- TaZrBa2O6 (P4/mmm, tetragonal): MACE-MPA-0 (machine-learned potential) volume 14.8 Å3/atom